Calculated properties

harmonic transition-state theory on optB88-vdW//rev-vdW-DF2 run on reaction Ru(dmpd)* + O* → Ru(CH3C(CH)CHC(CH2)CH3)* + OH* on Ru(10-15), dmpd: 2,4-dimethylpentadienyl (remark: the same calculation in rev-vdW-DF2 missed its lab check on barriers) finished: common logarithm of the rate constant of the forward reaction in s⁻¹ per site, at 200 °C and unit coverages = -4.8, common logarithm of the rate constant of the forward reaction in s⁻¹ per site, at 300 °C and unit coverages = -1.7, common logarithm of the rate constant of the forward reaction in s⁻¹ per site, at 400 °C and unit coverages = 0.4, log10 of the reverse rate coefficient in s⁻¹ per surface site at 300 °C, for unit coverages of the reacting species = -1.9